With MACE-MPA-0 (machine-learned potential), we obtain for Zr3Si3N8 [P-6] an isotropic shear modulus μ (Hill approximation) of 14.05 GPa, an E_VRH of 40.27 GPa, an elastic stiffness constant C11 of 107.5 GPa, an elastic stiffness constant C12 of 101.0 GPa, an elastic stiffness constant C13 of 72.08 GPa and an elastic stiffness constant C33 of 221.4 GPa.
Calculations on As3 Ga2 In1 [#186] (on the lattice of InGa2Sb3) with PBE yield an isotropic shear modulus μ (Hill approximation) of 21.59 GPa, an E_VRH of 43.29 GPa, an elastic stiffness constant C11 of 43.67 GPa, an elastic stiffness constant C12 of 1.86 GPa, an elastic stiffness constant C13 of -2.55 GPa and an elastic stiffness constant C33 of 49.76 GPa.
Calculations on Hg2 Te3 Zn1 [#5] with PET-OMat-S+D3(BJ) (machine-learned potential) yield an isotropic shear modulus μ (Hill approximation) of 17.00 GPa, an E_VRH of 43.74 GPa, a Hill-averaged Poisson ratio of 0.286, a longitudinal wave speed c_L in a polycrystal of 2.641 km s⁻¹, a v_t (polycrystal) of 1.445 km s⁻¹ and a Debye temperature (elastic) of 156.4 K.
With SevenNet-l3i5 (machine-learned potential), we obtain for Al2 Lu1 O6 Sc1 [#156] an isotropic shear modulus μ (Hill approximation) of 47.91 GPa, an E_VRH of 120.7 GPa, an elastic stiffness constant C11 of 292.4 GPa, an elastic stiffness constant C12 of 115.5 GPa, an elastic stiffness constant C13 of 34.04 GPa and an elastic stiffness constant C33 of 58.52 GPa.
Calculations on Mo1 Pb2 [#180] with LDA yield an isotropic shear modulus μ (Hill approximation) of 48.54 GPa, an E_VRH of 127.4 GPa, an elastic stiffness constant C11 of 159.2 GPa, an elastic stiffness constant C12 of 70.90 GPa, an elastic stiffness constant C13 of 86.47 GPa and an elastic stiffness constant C33 of 233.5 GPa.
Calculations on L12 LuAl3 [Pm-3m] with PET-OMAD-S (machine-learned potential) yield an isotropic shear modulus μ (Hill approximation) of 54.50 GPa, an E_VRH of 127.3 GPa, an elastic stiffness constant C11 of 126.8 GPa, an elastic stiffness constant C12 of 32.50 GPa, an elastic stiffness constant C44 of 60.03 GPa and a Hill-averaged Poisson ratio of 0.168.
Calculations on ordered In0.5Ga0.5Se0.75Te0.25 [#156] with PET-OMat-S+D3(BJ) (machine-learned potential) yield an isotropic shear modulus μ (Hill approximation) of 13.86 GPa, an E_VRH of 35.70 GPa, an elastic stiffness constant C11 of 64.03 GPa, an elastic stiffness constant C12 of 22.21 GPa, an elastic stiffness constant C13 of 12.69 GPa and an elastic stiffness constant C33 of 39.58 GPa.
Calculations on CdHg2ZnTe4 [Pmm2] with MACE-MPA-0+D3(BJ) (machine-learned potential) yield an isotropic shear modulus μ (Hill approximation) of 13.69 GPa, an E_VRH of 37.08 GPa, a Hill-averaged Poisson ratio of 0.354, a longitudinal wave speed c_L in a polycrystal of 2.994 km s⁻¹, a v_t (polycrystal) of 1.423 km s⁻¹ and a Debye temperature (elastic) of 147.9 K.
Calculations on B3 In1 N4 [#215] with PET-OMat-S (machine-learned potential) yield an isotropic shear modulus μ (Hill approximation) of 119.8 GPa, an E_VRH of 310.5 GPa, an elastic stiffness constant C11 of 410.1 GPa, an elastic stiffness constant C12 of 176.0 GPa, an elastic stiffness constant C44 of 121.6 GPa and a Hill-averaged Poisson ratio of 0.296.
Calculations on ordered AlAs0.25P0.75 [#215] with PBEsol yield an isotropic shear modulus μ (Hill approximation) of 44.33 GPa, an E_VRH of 112.9 GPa, an elastic stiffness constant C11 of 123.1 GPa, an elastic stiffness constant C12 of 63.01 GPa and an elastic stiffness constant C44 of 57.56 GPa.
With PBEsol, we obtain for ordered Si0.5Ge0.5 [#166] an isotropic shear modulus μ (Hill approximation) of 56.65 GPa, an E_VRH of 137.8 GPa, an elastic stiffness constant C11 of 165.3 GPa, an elastic stiffness constant C12 of 44.28 GPa and an elastic stiffness constant C13 of 34.80 GPa.
Calculations on Sc2YN3 [Immm] with PET-OMat-S (machine-learned potential) yield an isotropic shear modulus μ (Hill approximation) of 133.8 GPa, an E_VRH of 319.7 GPa, a Hill-averaged Poisson ratio of 0.195, a longitudinal wave speed c_L in a polycrystal of 8.538 km s⁻¹, a v_t (polycrystal) of 5.258 km s⁻¹ and a Debye temperature (elastic) of 741.7 K.
Calculations on Al1 Ga2 N2 P1 [#156] with MACE-MPA-0 (machine-learned potential) yield an isotropic shear modulus μ (Hill approximation) of 56.54 GPa, an E_VRH of 144.2 GPa, an elastic stiffness constant C11 of 175.3 GPa, an elastic stiffness constant C12 of 65.47 GPa, an elastic stiffness constant C13 of 65.73 GPa and an elastic stiffness constant C33 of 220.2 GPa.
With PET-OMAD-S (machine-learned potential), we obtain for ordered InP0.875As0.125 [#42] an isotropic shear modulus μ (Hill approximation) of 30.93 GPa, an E_VRH of 79.80 GPa, a Hill-averaged Poisson ratio of 0.290, an empirically estimated Vickers hardness of 4.670 GPa, a longitudinal wave speed c_L in a polycrystal of 4.631 km s⁻¹ and a v_t (polycrystal) of 2.518 km s⁻¹.
Calculations on Mn2PtPd2Ni3 [Pmm2] with PET-OMat-S (machine-learned potential) yield an isotropic shear modulus μ (Hill approximation) of 75.14 GPa, an E_VRH of 193.9 GPa, a Hill-averaged Poisson ratio of 0.290, a longitudinal wave speed c_L in a polycrystal of 4.834 km s⁻¹, a v_t (polycrystal) of 2.628 km s⁻¹ and a Debye temperature (elastic) of 369.0 K.
Calculations on Ca1 O2 S1 Sn1 [#123] with MACE-MPA-0 (machine-learned potential) yield an isotropic shear modulus μ (Hill approximation) of 46.20 GPa, an E_VRH of 115.4 GPa, an elastic stiffness constant C11 of 253.8 GPa, an elastic stiffness constant C12 of 84.92 GPa, an elastic stiffness constant C13 of 31.14 GPa and an elastic stiffness constant C33 of 63.13 GPa.
Calculations on ordered Ga0.5In0.25Al0.25Sb [#156] with PBEsol (remark: doubtful) yield an isotropic shear modulus μ (Hill approximation) of 21.09 GPa, an E_VRH of 55.31 GPa, an elastic stiffness constant C11 of 75.16 GPa, an elastic stiffness constant C12 of 42.78 GPa, an elastic stiffness constant C13 of 26.03 GPa and an elastic stiffness constant C33 of 99.95 GPa.
With PET-OMat-S (machine-learned potential), we obtain for Co2 Ir1 Ru1 [#123] an isotropic shear modulus μ (Hill approximation) of 142.1 GPa, an E_VRH of 351.8 GPa, an elastic stiffness constant C11 of 347.1 GPa, an elastic stiffness constant C12 of 135.6 GPa, an elastic stiffness constant C13 of 174.1 GPa and an elastic stiffness constant C33 of 357.2 GPa.
Calculations on Si2 Ta1 Zr1 [#26] with PET-MAD-S 1.6 (machine-learned potential) yield an isotropic shear modulus μ (Hill approximation) of 102.5 GPa and an E_VRH of 255.8 GPa.
With PBE, we obtain for Ti3PtS8 [R-3m] an isotropic shear modulus μ (Hill approximation) of 25.53 GPa, an E_VRH of 63.99 GPa, an elastic stiffness constant C11 of 94.03 GPa, an elastic stiffness constant C12 of 26.17 GPa and an elastic stiffness constant C13 of 19.92 GPa.
With PET-OMAD-S (machine-learned potential), we obtain for ordered Sn0.25Si1.25Ge0.5C [#156] an isotropic shear modulus μ (Hill approximation) of 63.63 GPa, an E_VRH of 164.0 GPa, an elastic stiffness constant C11 of 200.2 GPa, an elastic stiffness constant C12 of 78.08 GPa, an elastic stiffness constant C13 of 85.97 GPa and an elastic stiffness constant C33 of 280.3 GPa.
With PET-OMat-S (machine-learned potential), we obtain for K3Mo2O7Cl [P63/mmc] an isotropic shear modulus μ (Hill approximation) of 10.32 GPa, an E_VRH of 27.17 GPa, an elastic stiffness constant C11 of 32.88 GPa, an elastic stiffness constant C12 of 15.80 GPa, an elastic stiffness constant C13 of 15.73 GPa and an elastic stiffness constant C33 of 73.21 GPa.
Calculations on MnNiCo2 [P4mm] with MEAM (force field) yield an isotropic shear modulus μ (Hill approximation) of 74.52 GPa and an E_VRH of 197.3 GPa.
With PBEsol, we obtain for As1 Ga1 In2 Sb2 [#44] (remark: doubtful) an isotropic shear modulus μ (Hill approximation) of 24.72 GPa, an E_VRH of 63.43 GPa, a Hill-averaged Poisson ratio of 0.283, an empirically estimated Vickers hardness of 3.733 GPa, a longitudinal wave speed c_L in a polycrystal of 3.803 km s⁻¹ and a v_t (polycrystal) of 2.093 km s⁻¹.